Computed values

ilmenite-type ZnGeO$_3$ [R-3], +2.4% equibiaxial strain in (0001); DFT (r2SCAN) (remark: without LO-TO splitting); highest phonon wavenumber at q = 0 (without LO–TO splitting) 681 1/cm
Hf$_6$CNO [P312]; PET-OMAD-S (machine-learned potential) (remark: without LO-TO splitting); highest phonon wavenumber at q = 0 (without LO–TO splitting) 595 1/cm
Zr$_5$Mo [C2/m]; MACE-MPA-0 (machine-learned potential) (remark: without LO-TO splitting); highest phonon wavenumber at q = 0 (without LO–TO splitting) 139 1/cm
TaFePtPd [I-4m2], +1% equibiaxial strain in (001); EAM (force field) (remark: doubtful: it relaxed to a cell whose proportions differ from the given one's by over 8%; without LO-TO splitting); highest phonon wavenumber at q = 0 (without LO–TO splitting) 212 1/cm